DFT results

tetragonal AuGe4Sr2Zn3 (P-4m2, no. 115)
functional: r²SCAN
Drude plasma energy ħΩ_p: 4.10 eV
Fermi velocity vF (rms): 6.80 ×10⁵ m/s
figure of merit ρ0λ: 22.1 ×10⁻¹⁶ Ω m²
smallest principal plasma frequency: 3.44 eV
largest principal plasma frequency: 4.39 eV
electrical resistivity times electron mean free path (ρ·λ) for transport along the best axis: 20.0 ×10⁻¹⁶ Ω m²

orthorhombic MnPt2Sr2 (Immm, no. 71)
functional: r²SCAN
bulk modulus B0: 68 GPa

orthorhombic F4H8N2OV (Pna2_1, no. 33)
functional: r2SCAN+U+rVV10
effective mass of electrons: 14.00 m0

La2RuRhB2N2 (P-4m2)
functional: r²SCAN
La 5d orbital occupancy per atom: 1.6
EF-referenced center of mass of the occupied La 5d partial DOS: -3.25 eV
La 4f orbital occupancy per atom: 0.2
EF-referenced center of mass of the occupied La 4f partial DOS: -2.44 eV
Ru 4d orbital occupancy per atom: 7.3
EF-referenced center of mass of the occupied Ru 4d partial DOS: -2.19 eV